Relaxed structures from a DFT study of N on Te's site at the Te core of the 30° Shockley partial in CdTe (F-43m)

They can include metastable forms and reference structures, such as a clean host or a free molecule. Learned potentials proposed many of the starting structures, and made any amorphous part.

The defect in the dipole's cell (Cd288NTe287, net moment 1 μB), relaxed in r2SCAN:
576
Lattice="24.8616 -22.7179 1.0841 23.4425 22.7179 -1.3517 0 0 18.5481" pbc="T T T"
Cd 33.164 11.916 -0.673
Te 30.516 10.895 -0.552
Cd 17.085 11.761 -0.555
Te 17.133 14.626 -0.55
Te 27.885 7.09 -0.457
Cd 22.481 8.001 -0.452
Cd 30.54 8.071 -0.53
Te 22.477 10.845 -0.488
Cd 25.154 11.806 -0.486
Te 25.176 14.642 -0.457
Cd 19.829 15.563 -0.471
Cd 27.85 15.631 -0.501
Cd 27.951 4.259 -0.363
Te 19.908 18.415 -0.384
Te 27.902 18.454 -0.417
Cd 22.612 19.385 -0.367
Cd 25.507 0.465 -0.156
Te 30.86 -0.508 -0.143
Cd 33.475 0.515 -0.145
Cd 31.095 -3.35 0.099
Te 36.628 -4.201 0.2
Te 17.766 -8.044 0.34
Cd 36.603 -7.09 0.319
Cd 15.02 -3.248 0.319
Cd 12.394 -7.078 0.602
Cd 39.343 -3.38 0.608
Te 9.703 -7.986 0.703
Te 12.383 -4.28 0.682
Cd 7.137 -3.24 0.845
Te 47.678 -0.49 0.846
Te 7.276 -0.421 0.849
Te 39.607 -0.5 0.921
Cd 45.021 0.459 0.917
Cd 4.628 0.447 1.077
Te 4.891 3.298 1.34
Cd 7.616 4.217 1.266
Cd 39.963 4.375 1.327
Te 7.659 7.08 1.443
Te 39.932 7.178 1.412
Cd 10.362 7.979 1.536
Cd 37.241 0.761 1.57
Te 13.1 3.196 1.591
Te 37.256 3.518 1.642
Cd 34.529 8.146 1.627
Te 34.515 10.958 1.636
Cd 13.069 11.792 1.632
Te 15.759 7.045 1.723
Cd 15.753 4.182 1.756
Te 31.895 7.118 1.787
Cd 18.438 7.983 1.812
Te 18.446 10.839 1.771
Te 26.502 10.864 1.831
Cd 21.128 11.782 1.828
Cd 29.171 11.838 1.774
Te 29.18 14.664 1.809
Cd 13.57 0.339 1.921
Te 21.255 3.297 1.924
Cd 31.93 4.297 1.869
Te 23.854 7.076 1.872
Cd 26.523 8.03 1.86
Te 21.164 14.63 1.851
Cd 23.85 15.589 1.865
Cd 26.61 19.402 1.915
Te 29.302 3.292 1.965
Cd 23.921 4.238 1.962
Te 23.918 18.429 1.954
Cd 21.483 0.468 2.138
Te 18.841 -0.492 2.173
Te 26.853 -0.493 2.182
Te 34.867 -0.497 2.187
Cd 29.505 0.464 2.166
Cd 24.44 -18.461 2.437
Te 24.371 -4.26 2.372
Te 32.495 -4.264 2.433
Cd 18.997 -3.313 2.425
Cd 27.043 -3.33 2.365
Te 21.745 -19.425 2.515
Te 24.489 -15.62 2.528
Cd 27.186 -14.69 2.49
Te 27.187 -11.838 2.52
Cd 29.869 -10.893 2.547
Te 21.778 -8.03 2.538
Te 29.853 -8.04 2.492
Cd 24.454 -7.097 2.479
Cd 32.541 -7.129 2.546
Cd 35.187 -3.368 2.481
Cd 19.182 -14.619 2.627
Te 35.248 -11.867 2.617
Cd 21.827 -10.862 2.567
Te 16.362 -4.294 2.598
Te 19.145 -11.799 2.672
Te 37.952 -8.048 2.651
Cd 16.412 -7.107 2.661
Cd 13.765 -10.863 2.844
Cd 40.652 -7.152 2.848
Te 13.745 -8.052 2.895
Te 40.714 -4.282 2.926
Cd 43.436 -3.363 3.017
Cd 11.1 -3.289 3.023
Cd 8.403 -7.061 3.059
Te 8.421 -4.241 3.156
Te 11.165 -0.473 3.234
Te 43.633 -0.513 3.222
Cd 8.543 0.542 3.202
Cd 41.017 0.511 3.241
Te 3.351 -0.479 3.441
Cd 0.693 0.467 3.47
Te 41.201 3.318 3.628
Te 8.938 3.343 3.651
Cd 38.589 8.117 3.744
Cd 11.689 4.192 3.829
Te 11.697 7.056 3.885
Te 35.895 7.226 3.94
Cd 35.855 4.429 3.973
Cd 14.389 7.967 4.031
Te 14.409 10.84 3.968
Cd 33.171 11.878 3.977
Te 17.201 3.294 4.116
Te 19.814 7.076 4.146
Cd 30.534 8.06 4.109
Te 30.513 10.885 4.089
Cd 17.094 11.77 4.085
Te 17.131 14.632 4.089
Cd 27.867 15.622 4.139
Te 33.284 3.325 4.195
Cd 19.872 4.232 4.227
Te 27.878 7.082 4.182
Cd 22.493 8.012 4.187
Te 22.482 10.854 4.15
Cd 25.16 11.812 4.152
Te 25.186 14.65 4.181
Cd 19.827 15.562 4.171
Te 27.928 18.455 4.229
Te 25.286 3.291 4.296
Cd 27.941 4.25 4.276
Te 19.896 18.413 4.255
Cd 22.597 19.375 4.278
Te 14.915 -0.521 4.417
Te 22.822 -0.484 4.489
Te 30.868 -0.507 4.5
Cd 17.521 0.486 4.489
Cd 25.481 0.46 4.486
Cd 33.482 0.518 4.497
Cd 28.44 -18.46 4.731
Te 28.418 -4.268 4.695
Cd 23.008 -3.316 4.685
Cd 31.097 -3.348 4.737
Te 25.738 -19.412 4.762
Cd 20.452 -18.441 4.839
Te 28.505 -15.613 4.824
Cd 25.845 -10.89 4.837
Te 25.81 -8.045 4.798
Cd 28.489 -7.115 4.806
Te 20.346 -4.26 4.755
Te 36.629 -4.204 4.836
Te 20.482 -15.611 4.934
Cd 23.17 -14.66 4.851
Cd 31.209 -14.7 4.854
Te 23.16 -11.822 4.881
Te 31.223 -11.838 4.864
Cd 33.918 -10.923 4.938
Te 33.921 -8.049 4.872
Cd 20.423 -7.089 4.858
Cd 15.022 -3.294 4.91
Cd 17.797 -10.856 4.998
Te 17.754 -8.035 4.99
Cd 36.603 -7.093 4.954
Te 15.116 -11.787 5.157
Cd 12.412 -7.12 5.234
Cd 39.344 -3.38 5.245
Te 12.402 -4.309 5.315
Te 9.723 -8.024 5.376
Cd 7.16 -3.258 5.503
Te 47.626 -0.499 5.508
Te 39.619 -0.501 5.559
Cd 12.507 0.387 5.625
Cd 44.977 0.463 5.562
Te 7.422 -0.428 5.692
Cd 4.738 0.475 5.763
Te 4.908 3.319 5.972
Cd 7.626 4.225 6
Cd 39.965 4.373 5.964
Te 39.934 7.177 6.046
Te 7.674 7.082 6.103
Cd 37.251 0.758 6.206
Te 13.014 3.196 6.162
Cd 10.386 7.959 6.233
Te 37.258 3.516 6.275
Cd 34.529 8.144 6.272
Te 34.517 10.956 6.297
Cd 13.066 11.798 6.276
Cd 15.722 4.105 6.389
Te 15.732 6.991 6.362
Te 31.893 7.117 6.427
Te 18.436 10.818 6.41
Cd 29.17 11.834 6.414
Cd 31.927 4.296 6.506
Te 23.851 7.071 6.512
Cd 18.407 7.957 6.454
Cd 26.52 8.027 6.499
Te 26.502 10.861 6.469
Cd 21.119 11.769 6.468
Te 21.161 14.619 6.488
Te 29.183 14.662 6.453
Cd 23.847 15.581 6.505
Te 21.242 3.292 6.571
Te 29.299 3.29 6.602
Cd 23.913 4.232 6.604
Te 23.916 18.422 6.589
Cd 26.609 19.391 6.563
Te 18.802 -0.493 6.842
Te 26.847 -0.495 6.816
Te 34.876 -0.498 6.825
Cd 21.46 0.462 6.801
Cd 29.5 0.463 6.803
Te 24.373 -4.266 7.008
Cd 27.043 -3.33 7.002
Cd 24.423 -18.455 7.083
Cd 27.175 -14.67 7.144
Te 29.857 -8.051 7.127
Cd 24.456 -7.105 7.116
Te 32.497 -4.266 7.069
Cd 35.189 -3.37 7.118
Cd 18.973 -3.326 7.066
Te 21.732 -19.423 7.154
Te 24.484 -15.615 7.168
Te 27.185 -11.824 7.161
Cd 21.829 -10.865 7.205
Cd 29.878 -10.908 7.181
Te 21.779 -8.034 7.175
Cd 32.542 -7.131 7.178
Cd 19.185 -14.624 7.263
Te 35.252 -11.881 7.27
Te 19.147 -11.803 7.305
Te 37.951 -8.045 7.29
Cd 16.4 -7.076 7.308
Te 16.32 -4.259 7.261
Cd 13.763 -10.853 7.489
Cd 40.651 -7.15 7.49
Te 13.738 -8.04 7.558
Te 40.714 -4.281 7.565
Cd 8.409 -7.068 7.718
Cd 43.435 -3.362 7.663
Cd 11.124 -3.35 7.668
Te 8.431 -4.244 7.824
Te 43.634 -0.514 7.882
Cd 41.018 0.51 7.889
Te 11.399 -0.561 7.994
Te 3.331 -0.487 8.039
Cd 0.677 0.471 8.101
Cd 8.69 0.469 8.147
Te 8.962 3.295 8.35
Te 41.2 3.318 8.267
Cd 38.591 8.115 8.378
Cd 11.725 4.052 8.538
Cd 35.857 4.42 8.607
Te 11.716 6.958 8.553
Te 35.899 7.216 8.576
Te 14.406 10.828 8.604
Cd 33.157 11.893 8.629
Cd 14.381 7.955 8.668
Cd 30.532 8.062 8.749
Te 30.506 10.887 8.734
Cd 17.091 11.766 8.721
Te 17.134 14.629 8.726
Te 17.13 3.264 8.774
Te 33.284 3.321 8.83
Te 19.794 7.044 8.78
Te 27.876 7.083 8.821
Cd 22.473 7.992 8.824
Te 22.475 10.837 8.788
Cd 25.152 11.8 8.79
Te 25.179 14.637 8.818
Cd 19.831 15.564 8.809
Cd 27.856 15.62 8.782
Te 25.285 3.29 8.933
Cd 19.821 4.192 8.867
Cd 27.94 4.252 8.913
Te 19.909 18.415 8.892
Te 27.913 18.445 8.873
Cd 22.613 19.383 8.921
Te 14.619 -0.589 9.092
Te 22.823 -0.49 9.125
Te 30.867 -0.511 9.133
Cd 17.309 0.437 9.078
Cd 25.483 0.46 9.123
Cd 33.48 0.514 9.129
Te 28.42 -4.272 9.329
Cd 23.007 -3.323 9.317
Te 25.738 -19.41 9.394
Cd 28.441 -18.46 9.381
Te 25.811 -8.048 9.437
Cd 28.49 -7.119 9.437
Te 20.343 -4.26 9.386
Cd 31.099 -3.352 9.374
Cd 20.451 -18.443 9.486
Te 28.502 -15.614 9.462
Cd 23.17 -14.662 9.496
Cd 31.206 -14.708 9.513
Te 23.161 -11.825 9.52
Te 31.222 -11.845 9.506
Cd 25.846 -10.893 9.486
Te 33.917 -8.043 9.509
Cd 20.424 -7.09 9.495
Te 36.627 -4.207 9.475
Te 20.482 -15.612 9.573
Cd 17.799 -10.858 9.629
Cd 33.911 -10.912 9.574
Te 17.756 -8.036 9.616
Cd 36.602 -7.095 9.595
Cd 14.948 -3.337 9.616
Te 15.119 -11.791 9.793
Cd 12.38 -7.125 9.9
Cd 39.341 -3.383 9.884
Te 12.33 -4.322 10.032
Te 9.691 -8.009 10.058
Cd 7.155 -3.28 10.188
Te 39.607 -0.503 10.195
Te 47.671 -0.494 10.172
Cd 45.015 0.458 10.212
Te 7.324 -0.461 10.447
Cd 4.66 0.445 10.379
Te 4.895 3.294 10.602
Cd 39.963 4.373 10.602
Cd 7.623 4.162 10.721
Te 7.672 7.039 10.742
Te 39.932 7.176 10.683
Cd 37.241 0.758 10.843
Cd 10.367 7.963 10.844
Te 13.087 3.199 10.934
Te 37.256 3.514 10.914
Cd 34.531 8.135 10.906
Te 34.522 10.945 10.927
Cd 13.067 11.785 10.916
Te 15.755 7.046 11.008
Te 18.447 10.837 11.046
Cd 15.744 4.187 11.088
Cd 31.928 4.293 11.142
Te 23.846 7.069 11.148
Te 31.894 7.114 11.062
Cd 18.437 7.981 11.095
Cd 26.514 8.031 11.137
Te 26.501 10.866 11.109
Cd 21.131 11.782 11.105
Cd 29.167 11.851 11.058
Te 21.172 14.63 11.125
Te 29.177 14.678 11.099
Cd 23.859 15.593 11.145
Te 21.231 3.289 11.201
Te 29.3 3.289 11.237
Cd 23.904 4.229 11.238
Te 23.938 18.431 11.227
Cd 26.629 19.426 11.223
Te 18.729 -0.487 11.416
Te 26.851 -0.498 11.447
Cd 21.401 0.453 11.399
Cd 29.503 0.462 11.436
Te 34.869 -0.5 11.461
Cd 13.497 0.375 11.46
Te 24.373 -4.264 11.642
Cd 27.044 -3.333 11.635
Cd 24.441 -18.462 11.732
Te 32.496 -4.268 11.708
Cd 18.975 -3.308 11.693
Te 21.745 -19.425 11.793
Te 24.488 -15.621 11.809
Cd 27.186 -14.695 11.802
Te 27.187 -11.842 11.803
Cd 21.828 -10.866 11.841
Cd 29.871 -10.9 11.814
Te 21.781 -8.035 11.808
Te 29.854 -8.046 11.763
Cd 24.456 -7.101 11.751
Cd 32.541 -7.134 11.82
Cd 35.187 -3.371 11.756
Cd 19.182 -14.623 11.899
Te 35.248 -11.882 11.897
Te 19.147 -11.803 11.938
Te 37.95 -8.055 11.928
Cd 16.405 -7.106 11.944
Te 16.339 -4.289 11.892
Cd 13.767 -10.864 12.129
Cd 40.65 -7.155 12.126
Te 13.744 -8.053 12.196
Te 40.713 -4.286 12.201
Cd 43.434 -3.367 12.295
Cd 8.379 -6.984 12.395
Cd 11.041 -3.248 12.378
Te 43.624 -0.517 12.506
Cd 41.01 0.511 12.519
Te 8.362 -4.168 12.566
Te 11.017 -0.449 12.634
Te 3.43 -0.469 12.762
Cd 0.769 0.457 12.771
Te 41.2 3.317 12.903
Te 8.899 3.188 13.047
Cd 38.591 8.111 13.018
Cd 8.27 0.291 13.156
Cd 11.617 4.129 13.195
Cd 35.857 4.419 13.247
Te 11.684 7.01 13.181
Te 35.899 7.215 13.215
Te 14.404 10.821 13.247
Cd 14.371 7.941 13.324
Cd 33.168 11.89 13.254
Te 17.196 3.286 13.419
Te 19.815 7.076 13.426
Cd 30.534 8.064 13.383
Te 22.493 10.863 13.426
Te 30.514 10.889 13.365
Cd 17.087 11.761 13.361
Cd 25.169 11.84 13.427
Te 17.132 14.624 13.363
Cd 19.827 15.558 13.444
Cd 27.889 15.718 13.418
Te 33.284 3.321 13.468
Cd 19.866 4.231 13.517
Cd 27.94 4.251 13.546
Te 27.878 7.083 13.454
Cd 22.493 8.02 13.465
Te 25.216 14.678 13.456
Te 19.902 18.409 13.527
Cd 22.608 19.369 13.549
Te 25.285 3.291 13.564
Te 22.807 -0.483 13.725
Cd 25.469 0.459 13.741
Te 14.858 -0.506 13.842
Te 30.866 -0.509 13.769
Cd 17.487 0.472 13.803
Cd 33.48 0.515 13.768
Cd 23.004 -3.313 13.949
Te 25.761 -19.416 14.039
Te 20.344 -4.257 14.009
Te 28.417 -4.269 13.966
Cd 31.096 -3.35 14.009
Cd 28.489 -18.525 14.063
Cd 20.451 -18.443 14.118
Te 28.515 -15.659 14.109
Cd 23.167 -14.661 14.131
Cd 31.2 -14.696 14.128
Te 31.219 -11.836 14.134
Cd 25.844 -10.89 14.117
Te 33.919 -8.051 14.147
Te 25.809 -8.046 14.073
Cd 20.425 -7.086 14.125
Cd 28.488 -7.116 14.074
Te 36.628 -4.206 14.111
Te 20.48 -15.612 14.208
Te 23.159 -11.823 14.157
Cd 33.915 -10.926 14.213
Cd 36.601 -7.095 14.229
Cd 14.991 -3.301 14.215
Cd 17.803 -10.865 14.267
Te 17.764 -8.046 14.254
Te 15.123 -11.795 14.433
Cd 12.403 -7.086 14.529
Cd 39.343 -3.382 14.52
Te 12.374 -4.285 14.642
Te 9.723 -8.014 14.663
Cd 7.142 -2.674 14.801
Te 39.612 -0.503 14.834
Te 47.635 -0.505 14.771
Cd 44.99 0.465 14.833
Te 4.576 -4.175 14.858
N 7.205 -0.491 14.892
Cd 5.187 0.296 15.015
Cd 12.39 0.284 15.099
Cd 39.965 4.37 15.239
Te 4.982 3.209 15.252
Cd 7.645 4.285 15.347
Te 39.935 7.173 15.322
Te 7.672 7.126 15.379
Cd 37.245 0.756 15.483
Te 13.01 3.143 15.473
Cd 10.389 7.968 15.519
Cd 34.531 8.139 15.543
Te 37.257 3.513 15.552
Te 15.73 6.97 15.643
Te 34.524 10.949 15.56
Cd 13.069 11.8 15.552
Cd 15.703 4.075 15.709
Te 31.895 7.117 15.697
Cd 18.398 7.952 15.732
Te 18.436 10.815 15.683
Te 26.506 10.871 15.742
Cd 21.118 11.771 15.74
Cd 29.171 11.854 15.685
Te 29.174 14.679 15.721
Te 21.262 3.298 15.844
Cd 31.928 4.296 15.778
Te 23.86 7.08 15.785
Cd 26.527 8.038 15.772
Te 21.166 14.621 15.76
Cd 23.852 15.59 15.771
Cd 26.618 19.43 15.801
Te 29.3 3.291 15.872
Cd 23.926 4.242 15.878
Te 23.93 18.428 15.861
Te 18.849 -0.484 16.112
Te 26.844 -0.493 16.073
Te 34.87 -0.499 16.099
Cd 21.491 0.466 16.058
Cd 29.497 0.463 16.069
Te 24.369 -4.26 16.274
Te 32.494 -4.264 16.343
Cd 18.981 -3.312 16.324
Cd 27.04 -3.328 16.272
Te 21.74 -19.422 16.428
Cd 24.437 -18.462 16.355
Te 24.487 -15.62 16.441
Cd 27.184 -14.685 16.416
Te 27.184 -11.836 16.434
Cd 29.869 -10.897 16.447
Te 21.779 -8.03 16.444
Te 29.853 -8.042 16.399
Cd 24.454 -7.098 16.387
Cd 35.187 -3.37 16.392
Cd 19.185 -14.625 16.537
Te 35.255 -11.873 16.544
Cd 21.828 -10.861 16.478
Cd 32.539 -7.128 16.45
Te 16.349 -4.283 16.519
Te 19.15 -11.806 16.578
Te 37.953 -8.043 16.564
Cd 16.414 -7.089 16.574
Cd 8.386 0.064 16.633
Cd 13.767 -10.852 16.76
Te 13.751 -8.043 16.826
Cd 40.654 -7.15 16.762
Te 40.716 -4.281 16.838
Cd 8.368 -6.968 16.946
Cd 43.438 -3.364 16.931
Te 8.351 -4.152 16.989
Cd 11.042 -3.212 16.957
Te 43.632 -0.514 17.146
Te 3.404 -0.459 17.221
Cd 41.017 0.511 17.16
Cd 0.744 0.463 17.328
Te 11.014 -0.46 17.367
Te 41.202 3.318 17.542
Te 8.898 3.101 17.578
Cd 38.591 8.112 17.652
Cd 11.589 3.992 17.775
Te 11.7 6.925 17.821
Cd 35.856 4.42 17.883
Te 35.899 7.216 17.851
Cd 14.358 7.935 17.937
Te 14.402 10.816 17.875
Te 17.18 3.229 18.045
Te 33.282 3.322 18.104
Cd 19.835 4.202 18.137
Te 19.806 7.053 18.052
Te 14.779 -0.571 18.163
Te 25.299 3.295 18.206
Te 22.853 -0.484 18.388
Cd 17.368 0.371 18.418
Cd 28.48 -18.52 18.612
Te 28.415 -4.267 18.602
Cd 23.01 -3.317 18.59
Te 25.754 -19.416 18.663
Te 28.508 -15.653 18.722
Te 25.807 -8.043 18.71
Cd 28.487 -7.115 18.712
Te 20.35 -4.256 18.652
Cd 20.453 -18.442 18.756
Te 20.482 -15.611 18.849
Cd 23.17 -14.66 18.765
Cd 31.183 -14.669 18.773
Te 23.159 -11.821 18.794
Te 31.214 -11.814 18.776
Cd 25.845 -10.887 18.753
Cd 33.91 -10.902 18.843
Te 33.917 -8.033 18.782
Cd 20.428 -7.083 18.766
Cd 17.803 -10.863 18.904
Te 15.122 -11.795 19.064
